DFT results

compound & space group & theory & maximum local magnetic moment [μ_B] & saturation magnetisation μ_0M_s [T] & energetic preference for ferromagnetism over the lowest-lying alternative ordering [meV per magnetic atom] & expt. \\
\hline
CsCrCl3 & C2/c & r2SCAN+rVV10 & 3.37 & 0.00 & -57 & CsCrCl3 (phase not stated): ordered moment = 3.2 μB (for Cr, neutron diffraction) \\